Computed values

Calculations on the (Sn_Hf + C_O) complex in monoclinic hafnium oxide (P21/c) (charge -1, spin 1/2, on the O site with 4 Hf at a mean 2.20 Å, about C1 symmetry, nucleus: Hf with 6 O at 2.05 to 2.28 Å and 1 C at 2.31 Å, 2.31 Å from the atom with the most spin) with HSE (remark: this charge is never the stable one; the isotropic part lacks core polarization) yield an isotropic component of the ¹⁷⁷Hf hyperfine tensor of 109 MHz and an axial part (A∥ − A_iso)/2 of the ¹⁷⁷Hf hyperfine tensor of 14.9 MHz.